Computed values

HSE06 run on triclinic GaPS3Se (P1) finished: computed energy band gap = 3.2 eV
r²SCAN run on tetragonal TaAl6 (I4/mmm) finished: density of electronic states g(E) within roughly 0.2 eV on either side of the Fermi level = 0.333 states/eV per atom
TASK run on monoclinic lead hafnate (PbHfO3) (P2_1/m), (010) slab, 8.6 Å thick finished: ionization potential (IP) = 5.3 eV
HSE06 run on tetragonal SrCu2SiS4 (100) (I-42m), 15.3 Å thick finished: ionization potential (IP) = 5.6 eV
MS1 run on trigonal Ti4Mo4C3N5 (P3m1) (remark: doubtful: it includes the strain energy of another functional's geometry) finished: enthalpy of formation = -0.7 eV/atom
LDA run on monoclinic TiSi2C3 (Cm), Ga substitutional on Si (Ga_Si) (site 1 of 4), 1/16 substitution finished: computed widest band gap in the vicinity of the Fermi level = 1.243 eV, computed energy gap between occupied and unoccupied states = 0.056 eV
TASK run on trigonal Li6NCl3 (11-20) (P-3m1), 5.4 Å thick finished: ionization potential (IP) = 2.9 eV
r²SCAN+D3(BJ) run on monoclinic HfTiS2Se2 (Pm), 2D slab, 2-layer finished: EA = 5.5 eV
HSE06 run on WCr4 (I4/m), neutral W-on-Cr antisite, 25-atom cell finished: density of electronic states g(E) within roughly 0.4 eV on either side of the Fermi level = 0.428 states/eV per atom
PBEsol run on NaCl-type plutonium arsenide finished: density of electronic states g(E) within roughly 0.4 eV on either side of the Fermi level = 3.080 states/eV per atom, spin polarisation near the Fermi level = 96.90 %, maximum spin magnetic moment on a single atom = 4.656 μB; vs lab value: ordered moment = 0.58 μB (for Pu)
HSE06 run on trigonal GaAl3P3As (11-20) (P3m1), 3.9 Å thick finished: avg. NN distance r_NN = 2.306 Å, film thickness t from the outermost nuclear positions = 2.562 Å, shortest interatomic contact = 2.287 Å
r²SCAN+SOC run on CaMg4Au2 (P42/mnm), (001) surface, 11.1 Å film finished: vacuum work function = 3.7 eV
TASK run on La3BiS2 (P-3m1) finished: density of electronic states g(E) within roughly 0.2 eV on either side of the Fermi level = 0.429 states/eV per atom
HSE06 run on monoclinic MgAl2SeS3 (Cm) finished: G_VRH = 22.37 GPa, Young's modulus (Voigt–Reuss–Hill average) = 57.46 GPa, ΔH_mix relative to MgAl2Se4 (I-42m) and MgAl2S4 (I-42m) = 3.839 meV per atom, polycrystalline Poisson's ratio ν (Hill average) = 0.284, speed of sound (longitudinal, polycrystalline) = 5.294 km s⁻¹, aggregate shear-wave velocity V_S = 2.907 km s⁻¹
r²SCAN run on cubic Ti3Ga2N (001) (P4_132), 10.2 Å thick finished: vacuum work function = 3.8 eV
MACE-MPA-0 (machine-learned potential) run on BaCu (R-3m), neutral O interstitial, 28-atom cell, Ba-rich finished: formation energy = -4.5 eV